HISS gives TaAlCu4 (No. 216) a density of electronic states g(E) within roughly 0.2 eV on either side of the Fermi level of 0.695 states/eV per atom. DFT-HSE06 predicts that Mn3Co (No. 221) (in the Mn3Ir lattice) has a computed band-gap energy of 0.00 eV. DFT-r2SCAN gives Al3As2Sb (No. 156) (at a pressure of 2 GPa) a volume of 24.3 Å³ per atom. PET-MAD-S 1.6 (machine-learned potential) gives Mg3CdSSeTe2 (No. 8) a volume of 29.3 Å³ per atom.